First-principles data

ThCr2Si2-type LaCo2Si2, Pt substitutional on Co (PtCo), substitution level 1/10; MACE-MPA-0 (machine-learned potential); substitution energy E_sub: -0.79 eV
Cd5Se3Te2 [#8], S substitutional on Te (STe) (site 1 of 2), substitution level 1/6; PET-OMat-S (machine-learned potential); substitution energy E_sub: -0.42 eV
germanium (Ge) [#164], substitutional Ti (TiGe), substitution level 1/36; hybrid DFT (HSE06) (remark: doubtful); substitution energy E_sub: 1.42 eV
LiSr3IrO6 [#167], La substitutional on Sr (LaSr), substitution level 1/12; vdW-DF (remark: doubtful: it includes the strain energy of another functional's geometry); substitution energy E_sub: -1.80 eV
MgPd7Te2 [#69], S substitutional on Te (STe), substitution level 1/6; GAM (remark: doubtful: it includes the strain energy of another functional's geometry); substitution energy E_sub: 0.85 eV
CaCu2O3 [#59], La substitutional on Ca (LaCa), substitution level 1/8; PET-OMAD-S (machine-learned potential); substitution energy E_sub: 0.23 eV
TiPtTe4 [P-3m1], Bi substituting for Te (next to 3 Ti), 1 in 16; HSE06+D3(BJ); substitution energy E_sub: 1.09 eV
Hf3S2SeTe3 [#8], Bi substitutional on Hf (BiHf) (next to 2 S, 1 Se and 3 Te), substitution level 1/9; OFR2 (remark: doubtful: it includes the strain energy of another functional's geometry); substitution energy E_sub: 3.30 eV
Fe2Si3 [#164], Ru substitutional on Fe (RuFe), substitution level 1/18; DFT-PBEsol; substitution energy E_sub: 0.41 eV
Zr5Pb3Sb [P63/mcm], Al substituting for Pb, 1 in 12; DFT (r2SCAN); substitution energy E_sub: 0.05 eV
Ca2Mg3Zn [#166], In substitutional on Zn (InZn), substitution level 1/4; DFT-PBEsol; substitution energy E_sub: -0.66 eV
Ba4CaInAl5 [P-6m2], Si substituting for Al (4-fold site), 1 in 20; BEEF-vdW; substitution energy E_sub: -0.06 eV